tetragonal La₂NbIr₄Ge₃ [P4̄m2] / HSE / DOS within ~0.4 eV of E_F 0.458 states/eV per atom
monoclinic SnHfNb₂S₈ [P2/m] / LDA / DOS within ~0.4 eV of E_F 0.430 states/eV per atom
tetragonal LaRhGa₅ [P4/mmm], Zn at the Ga position (12-fold site), site fraction 1/20 / optB88-vdW / DOS within ~0.4 eV of E_F 0.330 states/eV per atom
tetragonal ScHfN₂ [P4/mmm] / LDA / DOS within ~0.4 eV of E_F 0.224 states/eV per atom
tetragonal Rh₂PdSb [I4/mmm], Ni at the Rh position, site fraction 1/16 / GGA-PBEsol / DOS within ~0.4 eV of E_F 0.914 states/eV per atom
monoclinic Ti₄VGe₃ [C2/c], W at the vanadium position, site fraction 1/4 / HSE / DOS within ~0.4 eV of E_F 0.456 states/eV per atom
cubic Nb₆VAl [Pm3̄], Hf at the vanadium position, site fraction 1/4 / HSEsol / DOS within ~0.4 eV of E_F 0.764 states/eV per atom
orthorhombic NbTe₅ [Cmcm], neutral native Nb interstitial, calculated in a cell of 36 atoms / HSE06+D3(BJ) / DOS within ~0.4 eV of E_F 0.231 states/eV per atom
tetragonal YSc₂Zn [P4/mmm], Ga at the Zn position, site fraction 1/8 / r2SCAN+rVV10 / DOS within ~0.4 eV of E_F 1.124 states/eV per atom
B2 rhodium aluminide, Ru at the Al position, x_Ru = 3.12% / mBEEF / DOS within ~0.4 eV of E_F 0.339 states/eV per atom
La3InO3 [C2/m], neutral O vacancy (site 3 of 3), 28-atom cell / HSE (remark: doubtful) / DOS within ~0.4 eV of E_F 0.203 states/eV per atom
Hf3Zr6Ti3Fe2Se4 [P31m] / mBEEF / DOS within ~0.4 eV of E_F 0.749 states/eV per atom